[rev-vdW-DF2] MoO2Cl2* dissociation into MoOCl2* and O* on Si-terminated Mo3Si(110) with 7.4 preadsorbed Cl atoms per nm², simulation cell of 1.35 nm² in the surface plane (remark: the layer rearranges into a higher form than its reference, and a lower one may exist): length of the breaking Mo-O bond in the transition state = 2.53 Å, ν‡ (magnitude of the imaginary frequency, fixed slab) = 90 cm-1, Bader charge on the adsorbate in the transition state (net) = -2.45 e, zero-point energy correction to the forward activation energy = -0.03 eV
[rev-vdW-DF2] reaction of adsorbed MoO(OH) with adsorbed H to give adsorbed MoO and H2O on the Si-terminated hexagonal MoSi2(10-11) surface (remark: the saddle is only one stage's, and another may be higher; the barrier may be far too high, as the path may not begin at the reactant's lowest pose; DFT didn't follow the whole path): length of the breaking Mo-O bond in the transition state = 2.62 Å, oxygen-hydrogen distance in the activated complex (bond being formed) = 1.25 Å, ν‡ (magnitude of the imaginary frequency, fixed slab) = 1282 cm-1, Bader charge on the adsorbate in the transition state (net) = -1.24 e, zero-point energy correction to the forward activation energy = -0.07 eV